Calculated properties

With r2SCAN+rVV10, we obtain for SnGa2Tc (P2_1/c) a compression modulus of 116 GPa.
Calculations on NaLuMg6S8 (Immm) with Boltzmann equation in r2SCAN yield a maximum-to-minimum directional phonon thermal conductivity ratio at 300 K from the r²SCAN functional of 1.1, a r2SCAN phonon thermal conductivity κ_ph in the direction of poorest heat conduction at 300 K of 4.24 W/m-K, a mean relative phonon linewidth at 300 K (r2SCAN) of 2.0 % and a directionally averaged lattice thermal conductivity κ_L at 300 K from the r2SCAN phonon BTE of 4.48 W/m-K.
With Boltzmann transport with scattering in proportion to the density of states (r2SCAN's bands fitted to HSE06's, with spin-orbit coupling), we obtain for Pb2GeTeSe2 (P3m1) (temperature: 600, bands: hse06) a S (undoped, T = 600 K, τ⁻¹ ∝ DOS) of -298 uV/K.
With r2SCAN+U+rVV10, we obtain for the (100) surface of MnCl2 (Fd-3m) a surface energy γ of 0.3 J m⁻².